When tetragonal WIr2Al (P4/mmm, #123) is calculated with PBEsol, the DOS within ~0.2 eV of E_F is 0.232 states/eV per atom, the Fermi-surface average of v_F is 8.333 10⁵ m/s, the G_VRH is 175.8 GPa, the Hill Young's modulus E_H is 440.7 GPa, the elastic stiffness constant C11 is 591.1 GPa and the elastic stiffness constant C12 is 128.1 GPa. We ran HSE06 on the (010) surface of Ti3Ru (Cmcm) (8.8 Å film) and found that its DOS within ~0.2 eV of E_F is 0.588 states/eV per atom. When Au3In2Bi2 (C2/m) is calculated with optB88-vdW, the DOS within ~0.2 eV of E_F is 0.385 states/eV per atom. When the (10-10) surface of PdNiSn2 (P-3m1) (13.9 Å film) is calculated with LDA, the DOS within ~0.2 eV of E_F is 0.536 states/eV per atom. We ran LDA (VWN) on tetragonal Zr2ZnIn(100) (I4/mmm, #139) (10.8 Å thick) and found that its DOS within ~0.2 eV of E_F is 1.056 states/eV per atom. We ran r2SCAN on the (10-11) surface of Ta2Nb5Co6 (R-3m) (12.6 Å film) and found that its DOS within ~0.2 eV of E_F is 1.192 states/eV per atom. When orthorhombic Ca3LaGe2(110) (Pmc21, #26) (4.2 Å thick) is calculated with PBEsol, the DOS within ~0.2 eV of E_F is 0.713 states/eV per atom. When the (110) surface of MnCoPtAl (F-43m) (6.3 Å film) is calculated with GAM, the DOS within ~0.2 eV of E_F is 0.714 states/eV per atom and the maximum site-projected spin moment is 4.028 μB. When tetragonal La5Ag4Al(101) (P4/mmm, #123) (11.0 Å thick) is calculated with HISS, the DOS within ~0.2 eV of E_F is 0.677 states/eV per atom. We ran LDA on rhombohedral AgAl7(11-20) (R-3m, #166) (5.7 Å thick) (remark: doubtful) and found that its DOS within ~0.2 eV of E_F is 0.469 states/eV per atom. We ran PBEsol on monoclinic Fe5Ni7(100) (C2/m, #12) (15.8 Å thick) and found that its DOS within ~0.2 eV of E_F is 0.922 states/eV per atom, its spin polarization near the Fermi level is -62.27 % and its maximum site-projected spin moment is 2.994 μB. When V2W7 (P-3m1) is calculated with HSE06, the DOS within ~0.2 eV of E_F is 0.339 states/eV per atom.